bare wurtzite ZnO(10-10), ordered monolayer of the phosphonic acid C12H24F3O3P (R-PO(OH)2 → RPO3H* + H*, R = 12,12,12-trifluorododecyl, H* on a surface anion), 2.98 molecules per nm², 1 per cell by BEEF-vdW on rev-vdW-DF2 geometries (remark: not checked against measurements) → reaction energy per molecule (from the uncoated surface and the gas, negative if favourable) -3.78 eV
B grain-boundary diffusion in fcc Ir along the Σ5 (310)[001] symmetric tilt boundary by PBEsol (remark: the same calculation in r2SCAN missed its lab check) → segregation energy from its most stable site in bulk Ir (negative if bound) -1.95 eV
Ti-O bond-breaking reaction in aqueous etching of Ti silicate by the F⁻ ion (cluster model Ti(OSiH3)2(OH)-OSiH3), 3 further explicit waters, etchant at 1 mol/L, a path on which the metal first binds the new group by r²SCAN-D4/SMD//B3LYP-D4 (remark: this method missed its lab check; the metal has fewer neighbors than in many solids, so may react far more easily than its film; the metal may hold too few waters; ωB97M-V's barriers on metals are below measured ones; forms with a further bridge, which can be much lower, were left out) → Gibbs energy barrier at 25 °C (largest rise from the reactants or any minimum reached first) 33.9 kJ/mol, log10 of the Eyring rate per bond in s⁻¹ (25 °C, 1 mol/L of etchant) 6.9
bixbyite scandium oxide, migration of the Mg_Sc–V_Sc pair, path: the lowest for long-range travel, charge -4 by HSE06 (remark: the pair may not be bound; a rival form or path lies close; not checked against measurements) → migration volume (positive if pressure raises the barrier) 3.6 Å³, slope of the migration barrier with tensile biaxial strain in the (001) plane (minimum over orientations) -181 meV/%, slope of the migration barrier with tensile biaxial strain in the (001) plane (maximum over orientations) 86 meV/%, slope of the migration barrier with tensile strain under uniaxial stress along [110] (minimum over orientations) -95 meV/%, slope of the migration barrier with tensile strain under uniaxial stress along [110] (maximum over orientations) 56 meV/%
CaMgSi2O6 (amorphous), reaction Ca-O + NH3 → Ca-NH2 + H-O of one molecule with one Ca-O bond, at one 2.44 Å bond picked as typical, with the attacked Ca bonded to 5 O, and the leaving O to 1 Si, 1 Mg and 2 Ca at angles of 90°, 95° and 123° to the bond by r²SCAN on r²SCAN+rVV10 geometries (remark: the same calculation in r2SCAN+rVV10 missed its lab check on reaction energies; a learned potential made the glass; other bonds change too; the search is unsure in glasses with a metal) → reaction energy (from the free gas and the empty glass, negative if favourable) 1.85 eV
La2Si2O7 (amorphous), reaction Si-O + HBr → Si-Br + H-O of one molecule with one Si-O bond, at one 1.66 Å bond picked as typical, with the attacked Si bonded to 4 O, and the leaving O to 2 Si at an angle of 118° to the bond, in the product by r²SCAN+rVV10 (remark: a learned potential made the glass; other bonds change too) → distance from the attacked Si to the leaving O 3.30 Å, distance from the attacked Si to the molecule's Br 2.26 Å, distance from the molecule's Br to the transferred H 2.95 Å, distance from the leaving O to the transferred H 0.98 Å
H2(ads) + Cl(ads) → HCl(ads) + H(ads) on Hf/N-terminated HfN(100) by harmonic transition-state theory on RPBE//rev-vdW-DF2 (remark: freeing the products takes more than this barrier; the path's real top is probably higher; probably too high; only an estimate, as no saddle converged; a reactant or product has no intact minimum) → log10 of the forward rate constant in s⁻¹ (200 °C, per site at unit coverages) -7.1, log10 of the forward rate constant in s⁻¹ (300 °C, per site at unit coverages) -3.7, log10 of the forward rate constant in s⁻¹ (400 °C, per site at unit coverages) -1.2
a-In2O3, O atom (neighbours In at 2.16 Å (which has 6 O), In at 2.17 Å (6 O), In at 2.29 Å (6 O), In at 2.32 Å (6 O), In at 2.53 Å (6 O)), defect-free, quenched sample 5, 1 eV broadening, energy scale calibrated to ZnO's measured peak by LAK with a full core hole on r²SCAN geometries (remark: not checked against measurements; a learned potential made the glass) → peak cross-section of the O K-edge absorption (1st of 2 peaks) 1.10 Mb, peak cross-section of the O K-edge absorption (2nd of 2 peaks) 0.88 Mb